Simulation summary

[LDA] CrAl5 (space group C2/c), Mo substituting for Cr, 1 in 6: density of states within about 0.4 eV of the Fermi level = 0.354 states/eV per atom
[GGA-PBEsol] Cu2ZnSiSe2Te2 (space group C2), B substituting for Si, 1 in 4: substitution energy = 1.02 eV
[r²SCAN+rVV10] MnPd2O6 (space group P-31m): hole mass (harmonic mean over directions) = 3.012 m_e, shear modulus (Hill average) = 52.69 GPa, Young's modulus (Hill average) = 130.5 GPa, elastic constant C11 = 353.8 GPa, elastic constant C12 = 90.75 GPa, elastic constant C13 = 30.63 GPa
[HSE] Sc4PdIn3 (space group P4/mmm, tetragonal), (110) surface, film 11.6 angstroms in thickness: work function = 3.80 eV